Computed values

NiTi4O20P4 in P21/c, No. 14 by r2SCAN+U → energy above the hull (EAH) 68 meV per atom, volumetric mass density 3.31 g/cm3
C14H12IN3O6 in P-1, No. 2 by r2SCAN+rVV10 → cell volume per atom 10.6 Å³/atom